First-principles data

DFT (r2SCAN) run on La2Rh4GaSn3 (C222), Pb substituting for Sn (4-fold site), 1 in 9 finished: a-axis lattice constant = 6.318 Å, unit-cell parameter b = 6.313 Å, cell parameter along the c axis = 10.66 Å, ⟨d⟩ from the doped site to its 4 NNs = 2.663 Å, change in cell volume per atom = 0.517 %
rMS-RPBEl run on Pt4Pd5In4 (P-1) finished: N(E) within ~0.4 eV of EF = 0.444 states/eV per atom
DFT (PBEsol) run on FeCo4Ga3 (R-3m, No. 166), neutral Ga monovacancy (VGa) (8-fold site), 32-atom cell finished: average outward relaxation of the first-neighbor shell around the defect = 0.007 Å, maximum change in position of a host atom = 0.066 Å
vdW-DF run on Ca6Sn2O (Fm-3m, No. 225), neutral O monovacancy (VO), 36-atom cell, from the pure elements (remark: doubtful: it includes the strain energy of another functional's geometry) finished: defect formation energy = 7.18 eV
DFT (PBEsol) run on Cd2ZnTe3 (C2, No. 5) finished: V/N = 31.9 Å^3/atom
hybrid DFT (HSE06) run on Sn2TeSe6, neutral Se-on-Sn antisite (SeSn) in a sheet, 27-atom cell (remark: doubtful) finished: ionization potential (IP) = 5.92 eV
vdW-DF-cx run on Ca2Au3Al4Si2 (Cmmm, No. 65), (110) slab, 12.2 Å film (remark: doubtful: it includes the strain energy of another functional's geometry) finished: surface energy σ = 1.32 J m⁻²
N12 run on Ra2Sr4NiPdO10 (C2/m, No. 12) (remark: doubtful) finished: N(E) within ~0.4 eV of EF = 0.761 states/eV per atom
DFT (r2SCAN) run on ordered Ba0.0625Sr0.9375 (P4/mmm, No. 123), neutral native Ba interstitial (Ba_i), 32-atom cell finished: N(E) within ~0.4 eV of EF = 1.230 states/eV per atom
DFT (r2SCAN) run on HfTaGe (P4/nmm, No. 129), (001) slab, 22.2 Å film finished: E_vac − EF = 2.87 eV
PBEsol+DMFT run on Fe4Pt (I4/m), Ga substituting for Pt, 1 in 5 finished: max. long-lived d moment (PM state) = 2.270 μB, maximum instantaneous local moment of a d shell = 2.605 μB
sX-LDA run on 3R-CuInO2, Mn dopant on a Cu site (MnCu), 1 in 7 (remark: doubtful: the moment doesn't fit the electron count, so bands are partly filled on this k-mesh) finished: calculated largest energy gap near the Fermi level = 1.343 eV, calculated E_gap (HOMO-LUMO) = 0.000 eV, M_tot per cell = 4.55 μB, largest on-site spin moment = 4.583 μB
DFT (PBEsol) run on Pd3AuZn4 (P4/mmm, No. 123) finished: V/N = 14.1 Å^3/atom
DFT (PBEsol) run on BaPtO3 (C2/m) finished: bulk elastic modulus = 84 GPa
rVV10 run on TiPt3Se8 (P-3m1, No. 164), neutral Se monovacancy (VSe) (site 2 of 4), 36-atom cell (remark: doubtful: the average over energy may be far from the value at the Fermi level itself, and can even change the other way) finished: N(E) within ~0.4 eV of EF = 0.388 states/eV per atom
r2SCAN+SOC run on ordered IrIn0.5Ga0.5 (P4/mmm, No. 123), (110) slab, 8.4 Å film finished: calculated band gap = 0.00 eV
r2SCAN+rVV10 run on CuAu-type NbIr finished: N(E) within ~0.4 eV of EF = 0.802 states/eV per atom
DFT (LDA) run on AuIn (P63/mmc, No. 194), (10-10) slab, 7.4 Å film (remark: doubtful) finished: N(E) within ~0.2 eV of EF = 0.485 states/eV per atom
hybrid DFT (HSE06) run on LuZnSn2, (100) film, about 8 Å thick, with Sc for the outermost Lu finished: calculated band gap = 0.00 eV
GAM run on BeZn3O4 (Pmn21, No. 31), Ga dopant on a Zn site (GaZn) (site 2 of 2), 1 in 12 (remark: doubtful: it includes the strain energy of another functional's geometry) finished: substitution energy = 0.25 eV
DFT (r2SCAN) run on Li2AlPt3Pd6 (C2/m) finished: average distance d_avg from Li to the 12 nearest atoms = 2.733 Å, average distance d_avg from Al to the 12 nearest atoms = 2.721 Å
hybrid DFT (HSE06) run on ordered Sc0.625In0.375N (Cmmm, No. 65) finished: calculated largest energy gap near the Fermi level = 1.840 eV, calculated E_gap (HOMO-LUMO) = 1.840 eV
PBEsol+DMFT run on V3AsN (Cmcm, No. 63), C dopant on a N site (C_N), 1 in 6 finished: max. long-lived d moment (PM state) = 0.291 μB, maximum instantaneous local moment of a d shell = 1.869 μB
hybrid DFT (HSE06) run on BaLa2ZnO5 (I4/mcm), Sr substituting for Ba, 1 in 4 finished: substitution energy = 0.26 eV
HSE06+D3(BJ) run on TaPt2S2Se4 (Cm, No. 8), neutral S-on-Se antisite (SSe) (site 3 of 4), 27-atom cell finished: N(E) within ~0.4 eV of EF = 0.243 states/eV per atom
hybrid DFT (HSE06) run on TiAuAl (P-6m2) finished: calculated band gap = 0.00 eV
vdW-DF3-opt2 run on BaAg4Sb2 (P42/mnm) finished: N(E) within ~0.4 eV of EF = 0.268 states/eV per atom
DFT (PBEsol) run on tetragonal AgInSe2, Nb dopant on an In site (NbIn), 1 in 8 finished: substitution energy = 1.12 eV
DFT (PBEsol) run on CrRh7 (Fm-3m, No. 225), neutral Rh monovacancy (VRh) (next to 2 Cr and 10 Rh), 32-atom cell, Rh-rich finished: defect formation energy = 2.28 eV
revTPSS run on SbAlTe3 (P-1, No. 2), (100) slab, 8.1 Å film (remark: doubtful: it includes the strain energy of another functional's geometry) finished: surface energy σ = 0.06 J m⁻²
DFT (PBEsol) run on SrRh2Zn2 (I4/mmm, No. 139) finished: V/N = 18.5 Å^3/atom
rVV10 run on ordered PtSe1.2Te0.8 (P3m1, No. 156), P dopant on a Se site (PSe) (site 4 of 6), 1 in 18 finished: substitution energy = 0.14 eV